{"compound": "W2ZrN4", "space_group": "Pbcn", "system": "elements: metals", "method": "DFT-r2SCAN", "minimum swap energy ΔE_swap over pairs of unlike atoms [eV]": 3.81}
{"compound": "Be4Ni3Co2Si2", "space_group": "Immm", "method": "DFT-r2SCAN", "maximum local moment m_max [Bohr magnetons]": 0.56, "saturation magnetization [T]": 0.00, "magnitude of the spin polarisation of the Fermi-level density of states [%]": 0.00, "magnetic energy difference ΔE = E_other − EFM (lowest-energy other order) [meV per magnetic atom]": -6}